With rev-vdW-DF2, we obtain for Pt-substituted Al<sub>3</sub>Ti(110) (Al-terminated, one Al → Pt, site depth 4.0 Å) (platinum relaxes away from the ideal site) a height of Pt relative to the top atomic plane of the clean surface of -3.92 Å, a deviation of the platinum atom from the regular lattice position of 0.88 Å, a shortest Pt–Al distance of 2.46 Å, a shortest Pt–Ti distance of 2.78 Å, a Bader effective charge of Pt of -3.07 e and a maximum relaxation distance of any host atom of 0.23 Å.